{"formula": "SiO₂ on Si₀.₅Ge₀.₅(001) coherently strained to Si", "case": "Si dangling bond (backed by two Si and one Ge, a centre of the Pb family) with P in place of the Si near the interface, Si₀.₅Ge₀.₅ side of interface 1, d = 0.9 Å", "xc": "r²SCAN", "remark": "one site in one model; shallow levels aren't counted", "stable charge across the gap of Si0.5Ge0.5 [e]": 0.00}